Calculated properties

compound & space group & system & functional & energy relative to the Cm order with 44% unlike pairs [meV/atom] \\
\hline
ordered CdS0.5Se0.5 & Cm & Cm atomic arrangement with 56% mixed pairs & GGA-PBE & -1.695 \\